Simulation summary

Formula & Space group & System & Theory & Average volume per atom [Å3/atom] \\
\hline
La$_{2}$PtAl$_{3}$ & R-3m & pressurized to 2 GPa & r2SCAN-L & 20.7 \\
Li2LuO6Cl & R-3 & at 8 GPa & PBEsol & 9.2 \\
ordered In$_{0.25}$Ga$_{0.75}$As & Pmm2 & - & AM05 & 24.6 \\
CdPb₃TeSSe₂ & Amm2 & - & r2SCAN & 29.9 \\
TaIrCo & P6$_{3}$/mmc & - & MACE-MPA-0 (machine-learned potential) & 14.0 \\
YScSb & P4/nmm & - & PBEsol & 24.7 \\
Zr$_{4}$CN$_{3}$ & R-3m & pressurized to 9 GPa & vdW-DF3-opt1 & 11.8 \\
Ni$_{3}$Ag$_{3}$Sn$_{2}$ & P-6m2 & - & HSE06 & 15.7 \\